Simulation summary

When the (100) surface of SiGe [Pmma] (7.9 Å film, hydrogen-capped) is calculated with GGA-PBE, the calculated smallest direct gap is 1.295 eV.
We ran GGA-PBEsol on the (1 1 0) surface plane of β-gallium nitride (thickness t = 4.8 Å) and found that its surface energy is 2.0 J/m².